Simulation summary

| crystal | symmetry | case | theory | remark | result |
|---|---|---|---|---|---|
| HfS3Se7Zr4 | P3m1 | - | SevenNet-l3i5+D3(BJ) (machine-learned potential) | without LO-TO splitting | highest-frequency Γ mode without LO–TO splitting 344 cm-1 |
| Al7As3P2Sb2 | R3m | biaxially strained by +3% in the (10-10) plane | PET-MAD-S 1.6 (machine-learned potential) | - | strain energy 17.04 meV atom⁻¹; average of the two in-plane principal stresses (tension taken as positive) 3.717 GPa |
| ClCsO6Ti | P312 | - | MACE-MPA-0 (machine-learned potential) | without LO-TO splitting | highest-frequency Γ mode without LO–TO splitting 627 cm-1 |
| titanium sulfide (Ti3S) | R-3c | - | r²SCAN | without LO-TO splitting | highest-frequency Γ mode without LO–TO splitting 493 cm-1 |